Simulation summary

r2SCAN+rVV10 gives Ba6Ge2ON (space group No. 225) a states at the Fermi level of 0.72 per eV per atom.
r2SCAN gives BaNiSn2Ge (space group I4mm) a states at the Fermi level of 0.34 per eV per atom.